[DFT-PBEsol] Rh₃PtAl₄ (P4/mmm), (110) face, t_film = 8.3 Å: density of states within about 0.2 eV of the Fermi level = 0.436 states/eV per atom